Computed values

Crystal & Case & Functional & Remark & Result \\
\hline
H2O adsorbed on diamond(100)-(2×1), with one H on each dimer atom & coverage 0.99 per nm², intact & ωB97M-V//r2SCAN+rVV10 & not checked against measurements & adsorption energy, defined as E(adsorbate/surface) − E(surface) − E(free adsorbate) -0.14 eV \\
AlMe3 adsorbed on α-quartz SiO2(10-10) with 7.6 vicinal silanols per nm² & adsorbed without dissociation, 0.76/nm² & CCSD(T)-corrected RPA+rSE//r2SCAN+rVV10 & not checked against measurements; counts from the monomer, though the vapour can be largely dimers & adsorption energy, defined as E(adsorbate/surface) − E(surface) − E(free adsorbate) -1.04 eV \\
CO$_2$ adsorbate on a fluorinated m-ZrO$_2$(-111) slab, 18.0 F atoms/nm² & adsorbed without dissociation, 0.75/nm² & rev-vdW-DF2//r2SCAN+rVV10 & not checked against measurements; the surface is metastable, as it has a lower form & adsorption energy, defined as E(adsorbate/surface) − E(surface) − E(free adsorbate) -0.23 eV \\
N$_2$H$_4$ on Rh(111) with 2.0 preadsorbed CH$_2$CHCH$_2$ per nm² & lateral cell area: 1.01 nm² & r2SCAN+rVV10//rev-vdW-DF2 & the same calculation in rev-vdW-DF2 missed its lab check on clean surfaces; the slab's lower magnetic state isn't used & energy of adsorption (negative = exothermic) -1.36 eV; ΔE$_{ads}$ relative to the clean surface (positive = weaker adsorption) 0.40 eV \\
adsorbed cyclo-C(CHCH$_3$)CHCHCHCH on the (211) surface of iridium & - & r2SCAN+rVV10//rev-vdW-DF2 & the same calculation in rev-vdW-DF2 missed its lab check & energy of adsorption (negative = exothermic) -4.53 eV; E$_{form}$ using CH$_4$ gas and H$_2$ gas as references 4.81 eV \\
atomic N adsorbed on Si(100)-(2×1), with one F on each dimer atom & coverage 0.85 per nm² & rev-vdW-DF2//r2SCAN+rVV10 & not checked against measurements; the gap nearly closes, so it's sensitive to the cell and method; a bond of the surface opens & adsorption energy, defined as E(adsorbate/surface) − E(surface) − E(free adsorbate) -5.57 eV; E(adsorbate/surface) − E(surface) − ½E(N$_2$) -0.41 eV \\
H$_2$S adsorbate on a hydroxylated α-Al$_2$O$_3$(0001) surface with a bridging OH coverage of 15.3 per nm² & adsorbed without dissociation, 0.73/nm² & RPA+rSE@PBEsol//r2SCAN+rVV10 & not checked against measurements & adsorption energy, defined as E(adsorbate/surface) − E(surface) − E(free adsorbate) -0.37 eV \\
acetylacetone (enol) adsorbed on Ru(0001), with a quarter layer of O in hcp hollows (2×2) & adsorbed without dissociation, 0.99/nm² & RPA@PBEsol//r2SCAN+rVV10 & not checked against measurements & adsorption energy, defined as E(adsorbate/surface) − E(surface) − E(free adsorbate) -1.02 eV \\
atomic Cl coadsorbed with 7.1 preadsorbed N atoms per nm² on Mo(110) & lateral cell area: 1.12 nm² & optB88-vdW//rev-vdW-DF2 & the same calculation in rev-vdW-DF2 missed its lab check on clean surfaces; the layer rearranges into a higher form than its reference, and a lower one may exist & energy of adsorption (negative = exothermic) -3.75 eV; ΔE$_{ads}$ relative to the clean surface (positive = weaker adsorption) 0.62 eV \\
atomic F adsorbed on fluorinated wurtzite ZnO(10-10), with 11.9 F per nm² & surface coverage 0.75 /nm² & HSE06-D3//r2SCAN+rVV10 & not checked against measurements; the program warned about an electronic state; the gap nearly closes, so it's sensitive to the cell and method; the surface is metastable, as it has a lower form; a bond of the surface opens & adsorption energy, defined as E(adsorbate/surface) − E(surface) − E(free adsorbate) -1.33 eV; E(adsorbate/surface) − E(surface) − ½E(F$_2$) -0.55 eV \\
acetic acid adsorbed on bare monoclinic HfO2(001) & adsorbed without dissociation, 0.95/nm² & RPBE-D3//r2SCAN+rVV10 & the surface is metastable, as it has a lower form; at best metastable, as a reacted form is lower in r2SCAN+rVV10; a bond of the surface opens & adsorption energy, defined as E(adsorbate/surface) − E(surface) − E(free adsorbate) -1.90 eV \\
CoCp2 adsorbed on β-Si3N4(0001) with 6.0 OH and 6.0 NH per nm² & adsorbed without dissociation, 0.67/nm² & RPBE-D3//r2SCAN+rVV10 & not checked against measurements; the surface is metastable, as it has a lower form & adsorption energy, defined as E(adsorbate/surface) − E(surface) − E(free adsorbate) -0.49 eV \\
MoF6 adsorbed on Mo/Si-terminated tetragonal MoSi2(110) & - & rev-vdW-DF2 & this method missed its lab check & energy of adsorption (negative = exothermic) -1.93 eV; formation energy referenced to solid Mo and gas-phase HF and H$_2$ -3.37 eV \\
adsorbed CH$_4$ on hydroxylated anatase-TiO$_2$(001), 4.7 terminal OH/nm² & adsorbed without dissociation, 0.78/nm² & r2SCAN+rVV10 & not checked against measurements; the real surface's reconstruction is left out & adsorption energy, defined as E(adsorbate/surface) − E(surface) − E(free adsorbate) -0.19 eV \\
Pt(111) with adsorbed CO$_2$ & - & optB88-vdW//rev-vdW-DF2 & the same calculation in rev-vdW-DF2 missed its lab check & energy of adsorption (negative = exothermic) -0.23 eV; formation energy taking H$_2$O(g), CH$_4$(g) and H$_2$(g) as reference states 1.65 eV \\
WOCl$_3$ adsorbate on the silicon-terminated (112) face of tetragonal-phase WSi$_2$ & - & rev-vdW-DF2 & this method missed its lab check; the surface itself rearranges; some starts fell apart, so it may be short-lived & energy of adsorption (negative = exothermic) -3.08 eV; formation energy w.r.t. W(s) + HCl(g) + H$_2$O(g) + H$_2$(g) -3.31 eV \\